DFT results

the gas-phase reaction Ga(dmae)3 → Ga(dmae)2 + dmae (dmae: 2-dimethylaminoethoxo) was studied in ωB97M(2)//PBE0-D3(BJ) (remark: not checked against measurements), where its bond dissociation energy at 298 K (as an enthalpy) equals 410.8 kJ/mol. the gas-phase reaction Sb(nPr)Cl2 → SbCl2 + nPr was studied in ωB97M-V//PBE0-D3(BJ), where its bond dissociation energy at 298 K (as an enthalpy) equals 235.9 kJ/mol, its Gibbs free energy of reaction at 298 K and 1 bar equals 180 kJ/mol, its Gibbs free energy of reaction at 500 K and 1 bar equals 141 kJ/mol and its Gibbs free energy of reaction at 700 K and 1 bar equals 102 kJ/mol. the gas-phase reaction GaFCl2 → GaFCl + Cl was studied in ωB97M(2)//PBE0-D3(BJ) (remark: not checked against measurements), where its bond dissociation energy at 298 K (as an enthalpy) equals 402.0 kJ/mol. the gas-phase reaction AlBr3(py) → AlBr3 + pyridine (py: pyridine) was studied in ωB97M-V//PBE0-D3(BJ) (remark: this method missed its lab check), where its bond dissociation energy at 298 K (as an enthalpy) equals 165.6 kJ/mol, its Gibbs free energy of reaction at 298 K and 1 bar equals 118 kJ/mol, its Gibbs free energy of reaction at 500 K and 1 bar equals 83 kJ/mol and its Gibbs free energy of reaction at 700 K and 1 bar equals 48 kJ/mol. the gas-phase reaction OsO3 → OsO2 + O was studied in ωB97M-V//PBE0-D3(BJ) (remark: not checked against measurements), where its bond dissociation energy at 298 K (as an enthalpy) equals 575.4 kJ/mol, its Gibbs free energy of reaction at 298 K and 1 bar equals 529 kJ/mol, its Gibbs free energy of reaction at 500 K and 1 bar equals 497 kJ/mol and its Gibbs free energy of reaction at 700 K and 1 bar equals 466 kJ/mol. the gas-phase reaction SiMe3(Me-amd) → SiMe2(Me-amd) + Me (Me-amd: N,N'-dimethylacetamidinato) was studied in PBE0-D3(BJ), where its bond dissociation energy at 298 K (as an enthalpy) equals 335.8 kJ/mol and its ΔS_rxn at 298 K and 1 bar equals 159 J/(mol K). the gas-phase reaction AlMe3(NCMe) → AlMe3 + MeCN (NCMe: acetonitrile) was studied in PBE0-D3(BJ) (remark: this method missed its lab check), where its bond dissociation energy at 298 K (as an enthalpy) equals 72.0 kJ/mol and its ΔS_rxn at 298 K and 1 bar equals 148 J/(mol K). Within ωB97M(2)//PBE0-D3(BJ), the gas-phase reaction GaCl2(NHMe) → GaCl2 + NHMe (remark: not checked against measurements) is found to have a bond dissociation energy at 298 K (as an enthalpy) of 342.0 kJ/mol. Within ωB97M-V//PBE0-D3(BJ), the gas-phase reaction TeMe(NEtMe) → TeMe + NEtMe (remark: not checked against measurements; spin-orbit coupling is treated only roughly) is found to have a bond dissociation energy at 298 K (as an enthalpy) of 163.1 kJ/mol, a Gibbs free energy of reaction at 298 K and 1 bar of 111 kJ/mol, a Gibbs free energy of reaction at 500 K and 1 bar of 75 kJ/mol and a Gibbs free energy of reaction at 700 K and 1 bar of 40 kJ/mol. Within ωB97M-V//PBE0-D3(BJ), the gas-phase reaction GaMe2Br → GaMeBr + Me (remark: not checked against measurements) is found to have a bond dissociation energy at 298 K (as an enthalpy) of 310.8 kJ/mol, a Gibbs free energy of reaction at 298 K and 1 bar of 264 kJ/mol, a Gibbs free energy of reaction at 500 K and 1 bar of 231 kJ/mol and a Gibbs free energy of reaction at 700 K and 1 bar of 198 kJ/mol. the gas-phase reaction Cu(hfac)(py) → Cu(hfac) + pyridine (hfac: hexafluoroacetylacetonato, py: pyridine) was studied in ωB97M-V//PBE0-D3(BJ) (remark: this method missed its lab check), where its bond dissociation energy at 298 K (as an enthalpy) equals 148.2 kJ/mol, its Gibbs free energy of reaction at 298 K and 1 bar equals 100 kJ/mol, its Gibbs free energy of reaction at 500 K and 1 bar equals 64 kJ/mol and its Gibbs free energy of reaction at 700 K and 1 bar equals 29 kJ/mol. Within r2SCAN-D4//PBE0-D3(BJ), the gas-phase reaction GaMe2(acac) → GaMe2 + acac (acac: acetylacetonato) (remark: not checked against measurements) is found to have a bond dissociation energy at 298 K (as an enthalpy) of 446.9 kJ/mol. Within ωB97M(2)//PBE0-D3(BJ), the gas-phase reaction Zn(acac)2(PMe3) → Zn(acac)2 + PMe3 (acac: acetylacetonato) (remark: not checked against measurements) is found to have a bond dissociation energy at 298 K (as an enthalpy) of 39.3 kJ/mol. the gas-phase reaction AlMe2(NHMe) → AlMe2 + NHMe was studied in ωB97M-V//PBE0-D3(BJ) (remark: not checked against measurements), where its bond dissociation energy at 298 K (as an enthalpy) equals 431.7 kJ/mol, its Gibbs free energy of reaction at 298 K and 1 bar equals 382 kJ/mol, its Gibbs free energy of reaction at 500 K and 1 bar equals 347 kJ/mol and its Gibbs free energy of reaction at 700 K and 1 bar equals 313 kJ/mol. Within r2SCAN-D4//PBE0-D3(BJ), the gas-phase reaction GaMe2Ph → GaMe2 + Ph (remark: not checked against measurements) is found to have a bond dissociation energy at 298 K (as an enthalpy) of 336.3 kJ/mol. Within ωB97M(2)//PBE0-D3(BJ), the gas-phase reaction SiF3(NEt2) → SiF3 + NEt2 (remark: not checked against measurements) is found to have a bond dissociation energy at 298 K (as an enthalpy) of 441.3 kJ/mol. the gas-phase reaction InMe2(vinyl) → InMe2 + vinyl was studied in PBE0-D3(BJ) (remark: not checked against measurements), where its bond dissociation energy at 298 K (as an enthalpy) equals 288.8 kJ/mol and its ΔS_rxn at 298 K and 1 bar equals 169 J/(mol K). Within ωB97M(2)//PBE0-D3(BJ), the gas-phase reaction BH3(NMe3) → BH3 + NMe3 (remark: this method missed its lab check) is found to have a bond dissociation energy at 298 K (as an enthalpy) of 158.7 kJ/mol. Within r2SCAN-D4//PBE0-D3(BJ), the gas-phase reaction Cu(C5Me5)2 → Cu(C5Me5) + C5Me5 (remark: not checked against measurements; the functionals disagree widely) is found to have a bond dissociation energy at 298 K (as an enthalpy) of 255.9 kJ/mol. the gas-phase reaction SnCl4(NCMe) → SnCl4 + MeCN (NCMe: acetonitrile) was studied in r2SCAN-D4//PBE0-D3(BJ) (remark: not checked against measurements), where its bond dissociation energy at 298 K (as an enthalpy) equals 26.6 kJ/mol. the gas-phase reaction AlH3(OH2) → AlH3 + H2O was studied in ωB97M(2)//PBE0-D3(BJ) (remark: this method missed its lab check), where its bond dissociation energy at 298 K (as an enthalpy) equals 75.4 kJ/mol. the gas-phase reaction Ir(Me-amd)(chd) → Ir(Me-amd) + chd (Me-amd: N,N'-dimethylacetamidinato, chd: 1,3-cyclohexadiene) was studied in CCSD(T)//PBE0-D3(BJ) (remark: not checked against measurements), where its bond dissociation energy at 298 K (as an enthalpy) equals 417.2 kJ/mol. the gas-phase reaction Mo(nPr)F5 → MoF5 + nPr was studied in ωB97M-V//PBE0-D3(BJ), where its bond dissociation energy at 298 K (as an enthalpy) equals 100.2 kJ/mol, its Gibbs free energy of reaction at 298 K and 1 bar equals 39 kJ/mol, its Gibbs free energy of reaction at 500 K and 1 bar equals -3 kJ/mol and its Gibbs free energy of reaction at 700 K and 1 bar equals -45 kJ/mol. Within r2SCAN-D4//PBE0-D3(BJ), the gas-phase reaction BiMe2Cl → BiMe2 + Cl (remark: not checked against measurements) is found to have a bond dissociation energy at 298 K (as an enthalpy) of 330.5 kJ/mol. the gas-phase reaction SnMe(OH)3 → Sn(OH)3 + Me was studied in CCSD(T)//PBE0-D3(BJ), where its bond dissociation energy at 298 K (as an enthalpy) equals 294.0 kJ/mol. Within ωB97M(2)//PBE0-D3(BJ), the gas-phase reaction In(Me-amd) → In + Me-amd (Me-amd: N,N'-dimethylacetamidinato) (remark: not checked against measurements; spin-orbit coupling is treated only roughly) is found to have a bond dissociation energy at 298 K (as an enthalpy) of 320.9 kJ/mol. Within ωB97M(2)//PBE0-D3(BJ), the gas-phase reaction GeF3Cl → GeF3 + Cl is found to have a bond dissociation energy at 298 K (as an enthalpy) of 392.3 kJ/mol. the gas-phase reaction SeMePh → SeMe + Ph was studied in ωB97M-V//PBE0-D3(BJ) (remark: not checked against measurements), where its bond dissociation energy at 298 K (as an enthalpy) equals 306.3 kJ/mol, its Gibbs free energy of reaction at 298 K and 1 bar equals 256 kJ/mol, its Gibbs free energy of reaction at 500 K and 1 bar equals 221 kJ/mol and its Gibbs free energy of reaction at 700 K and 1 bar equals 186 kJ/mol. the gas-phase reaction Ge(iPr-fmd)2 → Ge(iPr-fmd) + iPr-fmd (iPr-fmd: N,N'-diisopropylformamidinato) was studied in ωB97M(2)//PBE0-D3(BJ) (remark: not checked against measurements), where its bond dissociation energy at 298 K (as an enthalpy) equals 311.7 kJ/mol. Within ωB97M-V//PBE0-D3(BJ), the gas-phase reaction Ga(NMe2)3 → Ga(NMe2)2 + NMe2 (remark: not checked against measurements) is found to have a bond dissociation energy at 298 K (as an enthalpy) of 309.8 kJ/mol, a Gibbs free energy of reaction at 298 K and 1 bar of 249 kJ/mol, a Gibbs free energy of reaction at 500 K and 1 bar of 207 kJ/mol and a Gibbs free energy of reaction at 700 K and 1 bar of 166 kJ/mol. Within r2SCAN-D4//PBE0-D3(BJ), the gas-phase reaction RhCp(CO)(py) → RhCp(CO) + pyridine (py: pyridine) (remark: not checked against measurements; the program warned about an electronic state; a ground state's spin is unsure) is found to have a bond dissociation energy at 298 K (as an enthalpy) of 158.3 kJ/mol. Within PBE0-D3(BJ), the gas-phase reaction SiHF3 → SiF3 + H is found to have a bond dissociation energy at 298 K (as an enthalpy) of 398.0 kJ/mol and a ΔS_rxn at 298 K and 1 bar of 120 J/(mol K).